{"formula": "Ba2NiWO6", "sg": "Fm-3m", "xc": "r²SCAN+U (on a learned potential's structures, which DFT didn't relax again where its forces were small, with any size correction from that potential's own relaxations)", "oxygen vacancy migration energy for three-dimensional diffusion [eV]": 1.72}
{"formula": "Zr2MoO6", "sg": "P-1", "xc": "r²SCAN+U (on a learned potential's structures, which DFT didn't relax again where its forces were small, with any size correction from that potential's own relaxations)", "remark": "here with no correction for the supercell's size", "oxygen vacancy migration energy for three-dimensional diffusion [eV]": 1.37}
{"formula": "delafossite CuFeO2", "xc": "r²SCAN+U (on a learned potential's structures, which DFT didn't relax again where its forces were small, with any size correction from that potential's own relaxations)", "remark": "here with no correction for the supercell's size", "oxygen vacancy migration energy for three-dimensional diffusion [eV]": 2.36}
{"formula": "calcium vanadium oxide (Ca3V5O12)", "sg": "Ia-3d, No. 230", "xc": "r²SCAN (on a learned potential's structures, which DFT didn't relax again where its forces were small, with any size correction from that potential's own relaxations)", "oxygen vacancy migration energy for three-dimensional diffusion [eV]": 0.70}